Simulation summary

| formula | symmetry | theory | theoretical density [g/cm^3] | energy relative to competing phases [meV/atom] | cohesive energy per atom [eV atom⁻¹] | electronic density of states at the Fermi level N(EF) [per eV per atom] |
|---|---|---|---|---|---|---|
| La₂TiAu₄O₂ | I4/mmm, No. 139 | DFT (r2SCAN) | 11.43 | 96 | 5.23 | 0.42 |
| Co₃Pt | P4/mmm, No. 123 | DFT (r2SCAN) | 12.71 | 89 | 4.99 | 0.75 |
| Nb₂VO₃ | P4/mmm, No. 123 | r2SCAN+rVV10 | 6.69 | 39 | 6.74 | 0.44 |
| MoAgSi₂ | P4/nmm, No. 129 | DFT (r2SCAN) | 7.48 | 33 | 4.78 | 0.15 |